crystal	space group	case	theory	nearest F–Si separation [angstrom]	nearest F–Ni separation [angstrom]	distance between the F atom and the closest Si site of the perfect lattice [angstrom]	jump length λ of the fluorine atom [angstrom]
NiSi	Pnma	F migration by the interstitial mechanism, on the way F takes a site of Si and pushes that atom out, at the highest saddle for diffusion in three dimensions, F next to 2 Si and 2 Ni	r2SCAN meta-GGA	1.76	2.13	1.59	2.19